Pd5B2 (C2/c): calculated and measured properties

Density
- calculated, r2SCAN meta-GGA: 10.58 g/cm³
- calculated, DFT (PBEsol): 10.82 g/cm³
- experiment: 10.684 g/cm³ (X-ray)

Band gap
- calculated, r2SCAN meta-GGA: 0.00 eV
- calculated, DFT (PBEsol): 0.00 eV
- experiment: 0 eV (metallic, no gap)